Q: What does RPBE give for Zr4Co4Sb3As (P-43m)?
A: The hole eff. mass (directional harmonic avg.) is 1.403 m_0, the Hill shear modulus is 76.35 GPa, the Young's modulus (Voigt–Reuss–Hill average) is 192.5 GPa, the elastic tensor component C11 is 258.5 GPa and the elastic tensor component C12 is 71.95 GPa.